First-principles data

r²SCAN+rVV10 run on SrB2H6 in R3m finished: ρ = 2.09 g/cc, E_hull (compound itself excluded from the hull) = 26 meV atom⁻¹, cohesion energy = 3.59 eV atom⁻¹
r²SCAN+D4 run on MoS2 in P-6m2 finished: ρ = 4.47 g/cc, E_hull (compound itself excluded from the hull) = 22 meV atom⁻¹; vs experiment: MoS2 (molybdenite, P63/mmc): density 5 g/cm³
r2SCAN run on KYS2 in R-3m finished: ρ = 3.08 g/cc, E_hull (compound itself excluded from the hull) = -210 meV atom⁻¹, cohesion energy = 4.91 eV atom⁻¹
r²SCAN+rVV10 run on Rb2Pt3S4 in Fmmm finished: ρ = 6.68 g/cc, E_hull (compound itself excluded from the hull) = 16 meV atom⁻¹, cohesion energy = 4.42 eV atom⁻¹